Computed values

At the PET-MAD-S 1.6 (machine-learned potential) level, the Nb-Ru compound NbRu8 (space group I4/mmm) (remark: without LO-TO splitting) shows an ω_max(Γ) of 215 cm⁻¹.
At the HSE06 level, Ba2PtIrSb2 (barium platinum iridium antimonide) (space group P-6m2) (remark: without LO-TO splitting) shows an ω_max(Γ) of 193 cm⁻¹.
According to PBEsol, Nb5Zn (space group P4/mmm) (remark: without LO-TO splitting) has an ω_max(Γ) of 226 cm⁻¹.
At the MACE-MPA-0 (machine-learned potential) level, Ag2CdGeS3Te (space group Cm) (remark: without LO-TO splitting) shows an ω_max(Γ) of 313 cm⁻¹.
According to PBEsol, the Cs-Li-In-Bi compound CsLiInBi (space group R3m) (remark: without LO-TO splitting) has an ω_max(Γ) of 331 cm⁻¹.
At the PBEsol level, the Li-Nb-Ir-Tl compound LiNbIrTl (space group F-43m) (remark: without LO-TO splitting) shows an ω_max(Γ) of 394 cm⁻¹.
At the PBEsol level, Ni3Pt5Si4 (nickel platinum silicide) (space group C2) (remark: without LO-TO splitting) shows an ω_max(Γ) of 446 cm⁻¹.
At the PBEsol level, USn (space group P4/mmm) (remark: without LO-TO splitting) shows an ω_max(Γ) of 156 cm⁻¹.